When a vacant Si site holding 4 added H near the interface between amorphous SiO2 and the amorphous InGaZnO4 beneath it (in the amorphous SiO2, 1.8 Å away from interface 1) is calculated with DFT (r2SCAN) (remark: one site in one model; includes a wider rearrangement of the stack; not checked against measurements), the binding energy (positive if bound) relative to 4 separate atoms of interstitial H 4.1 Å into the amorphous SiO2 (Fermi level at the VBM of amorphous InGaZnO4) is 2.35 eV and the binding energy (positive if bound) relative to 4 separate atoms of interstitial H 4.1 Å into the amorphous SiO2 (Fermi level at mid-gap of amorphous InGaZnO4) is 5.96 eV.